First-principles data

| formula | symmetry | method | result |
|---|---|---|---|
| monoclinic Hf₃SnO₈ | P2 | r2SCAN with the gap of HSE06, with independent particles | thin-film extinction coefficient (k) at λ = 193 nm 0.21; film n at 193 nm 2.58 |
| orthorhombic Th₄ZnGa₃ | Imm2 | r2SCAN, with independent particles | thin-film extinction coefficient (k) at λ = 193 nm 2.16; film n at 193 nm 1.68; thickness for OD 3 at 193 nm 50 nm |
| triclinic Ba₂V₂O₇ (barium divanadate) | P1̄ | r2SCAN with the gap of HSE06, with independent particles | thin-film extinction coefficient (k) at λ = 193 nm 0.79; film n at 193 nm 2.15 |
| rhombohedral CaMnO₃ (calcium manganate) | R3̄ | r2SCAN+U with the gap of HSE06, with independent particles | thin-film extinction coefficient (k) at λ = 193 nm 1.01; film n at 193 nm 2.27 |
| As | Im-3m | r2SCAN, with independent particles | thin-film extinction coefficient (k) at λ = 193 nm 2.29; film n at 193 nm 0.73 |
| zinc blende indium monobismuthide | - | r2SCAN+rVV10, with independent particles | thin-film extinction coefficient (k) at λ = 193 nm 1.87; film n at 193 nm 0.72; thickness for OD 3 at 193 nm 62 nm |
| tetragonal Ca₄Ni₃In₁₆ | P4/mmm | r2SCAN, with independent particles | thin-film extinction coefficient (k) at λ = 193 nm 1.97; film n at 193 nm 0.67; thickness for OD 3 at 193 nm 59 nm |
| tetragonal Zn₂SiS₄ | I4̄ | r2SCAN with the gap of HSE06, with independent particles | thin-film extinction coefficient (k) at λ = 193 nm 1.60; film n at 193 nm 2.97 |
| Cu3NiO(PO4)2 | P21/c | r2SCAN+U with the gap of HSE06, with independent particles | thin-film extinction coefficient (k) at λ = 193 nm 0.27; film n at 193 nm 1.80 |
| cubic BaMoO₃ | - | r2SCAN, with independent particles | thin-film extinction coefficient (k) at λ = 193 nm 0.69; film n at 193 nm 2.03; thickness for OD 3 at 193 nm 151 nm |
| Al2GeS | Pna21 | r2SCAN with the gap of HSE06, with independent particles | thin-film extinction coefficient (k) at λ = 193 nm 2.19; film n at 193 nm 1.73 |
| Ba3SrO4 | Pm-3m | r2SCAN with the gap of HSE06, with independent particles | thin-film extinction coefficient (k) at λ = 193 nm 0.43; film n at 193 nm 2.25 |
| monoclinic Ho₂Al₃Si₂ | C2/m | r2SCAN, with independent particles | thin-film extinction coefficient (k) at λ = 193 nm 2.44; film n at 193 nm 0.98; thickness for OD 3 at 193 nm 46 nm |